Compound, Space group, System, Theory, Density of states within about 0.2 eV of the Fermi level [states/eV per atom]
Ti6InSb2, P-62m, "(10-10) surface, 6.3 Å film", r2SCAN meta-GGA, 1.734
B4 Zr3(100) surface, "Immm, orthorhombic", 8.0 Å thick film, DFT (PBEsol), 0.487